DFT results

| Crystal | Space group | Case | Theory | Result |
|---|---|---|---|---|
| InGaS₂ | - | atomically thin sheet, with the lattice vectors of InGaSe₂ | DFT (LDA) | mean NN distance 2.451 Å; thickness between the outermost atoms 4.711 Å; average nearest-neighbor distance at the 3-coordinate S site 2.451 Å |
| Sc₃AlGaN₅ | Imm2 | +2.25% (010) biaxial strain, out-of-plane dimension fixed | DFT-PBE | mean NN distance 2.182 Å; shortest Ga–X distance (X in the first shell) 2.141 Å; longest Ga–X distance (X = first-shell neighbor) 2.233 Å |
| HfZrS₂Se₂ | - | atomically thin sheet, ε_biax = +2% in plane | DFT-PBEsol | mean NN distance 2.586 Å; thickness between the outermost atoms 3.144 Å; shortest Zr–X distance (X in the first shell) 2.550 Å; longest Zr–X distance (X = first-shell neighbor) 2.700 Å |
| GeBi₂Te₄ | - | atomically thin sheet, uniaxial strain of +2% parallel to the shortest primitive vector, no Poisson relaxation | DFT (r2SCAN) | mean NN distance 3.021 Å; thickness between the outermost atoms 11.23 Å; shortest Ge–X distance (X in the first shell) 2.834 Å; longest Ge–X distance (X = first-shell neighbor) 2.863 Å |
| Mg₆Zn₂Te₇Se | Imm2 | -2.25% (001) biaxial strain, out-of-plane dimension fixed | DFT-PBEsol | mean NN distance 2.657 Å; shortest Mg–X distance (X in the first shell) 2.574 Å; longest Mg–X distance (X = first-shell neighbor) 3.036 Å |
| fluorite cerium(IV) oxide | - | uniaxially strained by +2% along [110], zero transverse strain | DFT-PBE | mean NN distance 2.369 Å; shortest O–X distance (X in the first shell) 2.369 Å; longest O–X distance (X = first-shell neighbor) 2.400 Å |
| GeSi₂O₆ | C2 | +3.6% (010) biaxial strain, out-of-plane dimension fixed | DFT-PBE | mean NN distance 1.658 Å; shortest Si–X distance (X in the first shell) 1.639 Å; longest Si–X distance (X = first-shell neighbor) 1.650 Å |
| ZrCoSb | F4̄3m | with the lattice vectors of ZrCoBi | DFT-PBE | mean NN distance 2.692 Å; average nearest-neighbor distance at the 4-coordinate Sb site 2.692 Å |
| Ba₂ZrSnO₆ | Fm3̄m | [001], [110] shear strain component = +3.6% | DFT (r2SCAN) | mean NN distance 2.240 Å; shortest Ba–X distance (X in the first shell) 2.904 Å; longest Ba–X distance (X = first-shell neighbor) 2.988 Å |
| InAlO3 | Cm | on the lattice of GaAlO3 | DFT-PBEsol | mean NN distance 1.845 Å; d_avg (In site to first-shell neighbours) 2.046 Å |
| La₂TaNbO₈ | P2 | with the lattice vectors of Lu₂TaNbO₈ | DFT (r2SCAN) | mean NN distance 1.949 Å; average nearest-neighbor distance at the 8-coordinate La site 2.365 Å |
| CoAgSi₂ | Pmn2₁ | with the lattice vectors of CoCuSi₂ | DFT-PBE | mean NN distance 2.278 Å; average nearest-neighbor distance at the 10-coordinate Ag site 2.540 Å |
| Ti₄PtPd₃Si₈ | Pm | [010], [001] shear strain component = +1.2% | DFT-PBE | mean NN distance 2.490 Å; shortest Pt–X distance (X in the first shell) 2.439 Å; longest Pt–X distance (X = first-shell neighbor) 2.706 Å |
| RuPd₂NiSi₄ | Pm | uniaxially strained by +2.4% along [100], zero transverse strain | DFT-PBEsol | mean NN distance 2.383 Å; shortest Ni–X distance (X in the first shell) 2.332 Å; longest Ni–X distance (X = first-shell neighbor) 2.454 Å |
| InSc₃Al₂N₆ | P3m1 | with the lattice vectors of InGa₃Al₂N₆ | DFT-PBEsol | mean NN distance 1.929 Å; average nearest-neighbor distance at the 4-coordinate Sc site 1.994 Å |
| Mo₂CoNiP₂ | P6̄2m | [0001], [11̄00] shear strain component = +1.5% | DFT-PBE | mean NN distance 2.282 Å; shortest Co–X distance (X in the first shell) 2.191 Å; longest Co–X distance (X = first-shell neighbor) 2.836 Å |
| Mg₃Zn₄O₇ | R3m | +2% (112̄0) biaxial strain, out-of-plane dimension fixed | DFT-PBE | mean NN distance 2.022 Å; shortest Zn–X distance (X in the first shell) 2.026 Å; longest Zn–X distance (X = first-shell neighbor) 2.039 Å |
| NbReS₂Se₂ | P6̄m2 | +3% (0001) biaxial strain, out-of-plane dimension fixed | r2SCAN+D3(BJ) | mean NN distance 2.514 Å; shortest S–X distance (X in the first shell) 2.434 Å; longest S–X distance (X = first-shell neighbor) 2.434 Å |
| PbZr₃O₄F₆ | Fm3̄m | +1.5% (001) biaxial strain, out-of-plane dimension fixed | DFT-PBEsol | mean NN distance 2.195 Å; shortest Pb–X distance (X in the first shell) 2.567 Å; longest Pb–X distance (X = first-shell neighbor) 2.567 Å |
| La₂Ru₃Pt₃B₄ | P6/mmm | -3% (101̄0) biaxial strain, out-of-plane dimension fixed | DFT-PBEsol | mean NN distance 2.247 Å; shortest La–X distance (X in the first shell) 2.766 Å; longest La–X distance (X = first-shell neighbor) 3.306 Å |
| KZnSb | P6₃mc | with the lattice vectors of KSnSb | DFT-PBEsol | mean NN distance 2.904 Å; average nearest-neighbor distance at the 3-coordinate Zn site 2.530 Å |
| CdCePd | P6̄2m | with the lattice vectors of MgCePd | DFT-PBEsol | mean NN distance 2.869 Å; average nearest-neighbor distance at the 12-coordinate Cd site 3.135 Å |
| SnGe₂O₆ | C2 | with the lattice vectors of SnSi₂O₆ | DFT-PBEsol | mean NN distance 1.771 Å; average nearest-neighbor distance at the 4-coordinate Ge site 1.757 Å |
| Ga₃AlO₆ | Cm | +1% (100) biaxial strain, out-of-plane dimension fixed | DFT-PBE | mean NN distance 1.888 Å; shortest O–X distance (X in the first shell) 1.866 Å; longest O–X distance (X = first-shell neighbor) 2.121 Å |
| TaSiC2 | P3m1 | +0.75% shear strain between [11-20] and [1-100] | DFT-PBEsol | mean NN distance 1.954 Å; shortest Ta–X distance (X in the first shell) 2.045 Å; longest Ta–X distance (X = first-shell neighbor) 2.161 Å |
| PtAsF | - | atomically thin sheet, in-plane uniaxial ε = +0.75%, ⊥ shortest lattice translation | DFT-PBEsol | mean NN distance 2.333 Å; thickness between the outermost atoms 2.543 Å; shortest Pt–X distance (X in the first shell) 2.304 Å; longest Pt–X distance (X = first-shell neighbor) 2.394 Å; resulting in-plane strain in the transverse direction -0.301 % |
| cubic barium titanium oxide | - | with the lattice vectors of PbTiO₃ | DFT-PBE | mean NN distance 2.149 Å; average nearest-neighbor distance at the 12-coordinate Ba site 2.806 Å |
| SrPbTi₂O₆ | Pmm2 | with the lattice vectors of SrPbZr₂O₆ | DFT-PBE | mean NN distance 2.053 Å; average nearest-neighbor distance at the 6-coordinate Ti site 2.119 Å |
| Al₃PAsSb | P3m1 | [0001], [112̄0] shear strain component = +2.25% | DFT (r2SCAN) | mean NN distance 2.451 Å; shortest Al–X distance (X in the first shell) 2.370 Å; longest Al–X distance (X = first-shell neighbor) 2.658 Å |
| InAgZr2O6 | I-42m | on the lattice of InAgTi2O6 | DFT (r2SCAN) | mean NN distance 2.040 Å; average nearest-neighbor distance at the 6-coordinate Zr site 1.992 Å |
| Zr₃Ti₄N₇ | Immm | -3% (100) biaxial strain, out-of-plane dimension fixed | DFT-PBE | mean NN distance 2.120 Å; shortest Ti–X distance (X in the first shell) 2.096 Å; longest Ti–X distance (X = first-shell neighbor) 2.173 Å |
| RuIr₃GeSi₃ | R3 | with the lattice vectors of RuCo₃GeSi₃ | DFT-PBEsol | mean NN distance 2.393 Å; average nearest-neighbor distance at the 13-coordinate Ir site 2.592 Å |